| crystal | symmetry | system | method | remark | result |
|---|---|---|---|---|---|
| Sr3MgSn3 | Pmmn, #59 | - | r2SCAN | - | shear modulus 24 GPa; Young's modulus 59 GPa |
| Zr6Rh7Ga16 | Fm-3m, #225 | - | PBEsol | - | formation energy -0.70 eV per atom |
| K(HF)(H2PO4) | P21/c, #14 | - | r2SCAN | - | bulk modulus 22 GPa |
| Fe2Co3 | I4/mmm, #139 | (110) surface plane | r2SCAN | - | work function 4.89 eV |
| Cd2Ti3O8 | C2/m | - | HSE06 | - | magnetic moment 0.00 μB per atom |
| Sc3Hf2Sb3 | P63/mcm, #193 | - | r2SCAN | - | shear modulus 51 GPa; Young's modulus 129 GPa |
| Na8ZrO6 | R-3, #148 | - | r2SCAN | - | bulk modulus 75 GPa |
| Y2Zr2N3 | C2/m, #12 | - | r2SCAN | - | calculated band gap 0.00 eV |
| Ca2Mn2As2O | C2/m | - | r2SCAN | - | largest atomic moment 3.46 μB; magnetisation 0.00 T; lead of parallel spins over the best other order -394 meV per magnetic atom |
| Rb4SeBr2 | I41/amd, #141 | - | r2SCAN+rVV10 | - | magnetic moment 0.00 μB per atom |
| Pb2ZnO2Cl2 | C2/m, #12 | scheme: MBD-FI, parts: layers | HSE06 without dispersion (on r2SCAN+rVV10's structures) | - | exfoliation energy in HSE06 without a dispersion term 4.6 meV/Å² |
| Sb2TeSe2 | R3m, #160 | (01-18) surface plane | r2SCAN+rVV10 | - | surface energy 0.33 J/m² |
| Zr4NbC5 | C2/m, #12 | - | r2SCAN | - | volume 12.7 Å³ per atom |
| Ni2Si3 | P63/mmc, #194 | B interstitial defect | r2SCAN | with one Ni atom pushed out of its site | volume that one added B atom takes up 4.8 Å³ |
| dititanium nitride | Cmcm, #63 | (023) surface plane | r2SCAN | - | surface energy 1.96 J/m² |
| La6TaO12 | P-1 | - | PBE0 | the magnetic order is undecided | magnetic moment 0.05 μB per atom |
| HfMoAl | Cmcm | - | r2SCAN | - | formation energy -0.36 eV per atom |
| lanthanum(III) molybdate | C2/c, #15 | (021) surface plane | r2SCAN | - | surface energy 0.54 J/m² |
| ordered InTe0.5Se0.5 | P-3m1, #164 | - | r2SCAN+rVV10 | - | shear modulus 14 GPa; Young's modulus 36 GPa |
| Ti3PdZn2 | P4mm, #99 | - | r2SCAN+rVV10 | - | bulk modulus 141 GPa |
| BeGeP2 | I-42d | - | HSE06+D3 | - | calculated band gap 1.51 eV |
| Bi16Ti15WO56 | P-1, #2 | - | r2SCAN | the magnetic order is undecided | magnetic moment 0.02 μB per atom |
| Er2Co2Sn | Cmmm, #65 | (010) surface plane | r2SCAN | on the Er side of (010), next to Co and Er | energy of H2's fragments side by side in r2SCAN -1.78 eV |
| La4SiO2 | Cmcm, #63 | (021) surface plane | r2SCAN | perhaps lowered by a distortion | surface energy 0.69 J/m² |
| Sc3Zn3N | Fd-3m, #227 | - | r2SCAN | - | bulk modulus 112 GPa |
| monoclinic Nb6C5 | - | - | r2SCAN+rVV10 | - | elongation of the equilibrium shape 1.03; flatness of the equilibrium shape 1.007; share of the equilibrium shape on its main form of face 64 %; mean surface energy of the equilibrium shape 2.27 J/m²; formation energy of a 5 nm particle -0.472 eV per atom; sphericity of the equilibrium shape 0.82 |
| Sc3Ni2Al4 | P-6 | - | r2SCAN | - | magnetic moment 0.00 μB per atom |
| HfAl2Ge | I4/mmm, #139 | - | r2SCAN+rVV10 | - | magnetic moment 0.00 μB per atom |
| BaCdBi2 | I4/mmm, #139 | - | r2SCAN+rVV10 | - | bulk modulus 36 GPa |
| Li3Zn2SbO6 | C2/m, #12 | - | r2SCAN+rVV10 | - | depth of the self-trapped hole's level 1.71 eV; hole self-trapping energy 0.63 eV |
| In2GeTe | R-3m, #166 | neutral Te monovacancy, Te-rich | r2SCAN+rVV10 | - | formation energy 1.21 eV |
| manganese antimonate | P321, #150 | - | r2SCAN+U | - | density 6.13 g/cm³; energy above competing phases -39 meV/atom |